Calculated properties

Crystal  Space group  System  Functional  Remark  Substitutional energy [eV]
Ba2LaTaO6  R-3  Na substituting for Ta, 1 in 4  PET-OMat-S (machine-learned potential)  -  12.69
ilmenite-type zinc metatitanate  R-3, #148  Ge_Ti, 1 in every 8 substituted  HSE06  -  4.76
L21 VNi2Al  -  Co_Ni, 1 in every 16 substituted  r2SCAN  -  -0.05
BaYBSe4  P21/m  Sr substituting for Ba, 1 in 8  r2SCAN+D3(BJ)-ATM+SOC  doubtful: it includes the strain energy of another functional's geometry  0.43
bismuth oxyselenide (Bi2O2Se)  I4/mmm, #139  Te_Se, 1 in every 5 substituted  AM05  doubtful: it includes the strain energy of another functional's geometry  0.49
In2GaAl3Sb6  P1, #1  Ge_Al (site 1 of 2), 1 in every 9 substituted  r2SCAN  doubtful  1.41
Nb2Cr3Co  R-3m, #166  Cu_Co, 1 in every 4 substituted  r2SCAN+rVV10  doubtful: a missing or small moment may come from starting with too little spin, or none  0.18
Hf5ZrC4N2  P3m1  P substituting for C (site 1 of 4), 1 in 16  PBEsol  -  1.53
Fe3Ga  Pm-3n, #223  Mn_Fe, 1 in every 24 substituted  PBEsol  -  0.29
Pt2NiZn  I4/mmm, #139  Au_Pt, 1 in every 16 substituted  PBEsol  -  0.41
ordered Ga0.75Al0.25N  Pmm2, #25  C_N (next to 1 Al and 3 Ga), 1 in every 16 substituted  HSE06  doubtful: it includes the strain energy of another functional's geometry  4.15
EuMg2Sb2  P-3m1, #164  La_Eu, 1 in every 6 substituted  r2SCAN  -  0.35
CaHf3Pd12  P4/mmm, #123  W_Hf (site 1 of 2), 1 in every 6 substituted  r2SCAN  -  4.06
Tl2ZrBr6  C2/m  Cd substituting for Tl, 1 in 8  PBEsol  -  1.48
Ba2HfFeO6  Fm-3m, #225  N_O, 1 in every 18 substituted  PBEsol  -  3.90
gallium niobate (GaNbO4)  C2/m, #12  S_O (site 1 of 4), 1 in every 24 substituted  PBEsol  -  4.03
YSc2Pt9  P4/mmm, #123  W_Sc, 1 in every 4 substituted  r2SCAN  -  3.09
TiCo4Au  F-43m, #216  Nb_Ti, 1 in every 4 substituted  optB86b-vdW  doubtful: it includes the strain energy of another functional's geometry  0.41
Sc6CuTe2  P-62m, #189  S_Te, 1 in every 6 substituted  HSE06  -  -0.22
InGa3Se4  Pmm2  I substituting for Se (site 2 of 4), 1 in 16  rVV10  -  0.92
chalcopyrite zinc germanium arsenide  -  Ti_Zn, 1 in every 8 substituted  MACE-MPA-0 (machine-learned potential)  -  0.39
Mg3TaIr4  P4/mmm  Pt substituting for Ir, 1 in 16  HSE06  doubtful: it includes the strain energy of another functional's geometry  -0.44
tetragonal strontium molybdate  -  Ir_Sr, 1 in every 4 substituted  vdW-DF-cx  doubtful: it includes the strain energy of another functional's geometry  9.92
Ni2CuZn5  I4/mmm, #139  Pd_Cu, 1 in every 4 substituted  AM05  doubtful: it includes the strain energy of another functional's geometry  -0.74
Hf3CSb  Cmcm  Cl substituting for C, 1 in 6  SevenNet-l3i5 (machine-learned potential)  -  0.86
triclinic CaGe2O5  -  Si_O (site 1 of 5), 1 in every 20 substituted  r2SCAN+D3(BJ)  -  6.03
NbW5Mo2  I4/mmm  Ti substituting for Nb, 1 in 4  r2SCAN+rVV10  -  -0.28
FrAu3Se2  P-3m1, #164  Ag_Au, 1 in every 18 substituted  PBEsol  -  -0.05
Hg2Zn3S5  Cm  Al substituting for Zn (site 3 of 3), 1 in 9  r2SCAN  -  0.09
thortveitite-type calcium pyroarsenate  -  Sn_As, 1 in every 6 substituted  PBEsol  doubtful: two programs disagree under PBEsol  2.24
SnW2MoS8  Pmm2, #25  Ta_W (site 1 of 2), 1 in every 4 substituted  PET-OMAD-S (machine-learned potential)  doubtful: it includes the strain energy of another functional's geometry  -1.15
Hf2ZrSiC4  P3m1, #156  In_Si, 1 in every 4 substituted  r2SCAN+D3(BJ)-ATM  -  1.48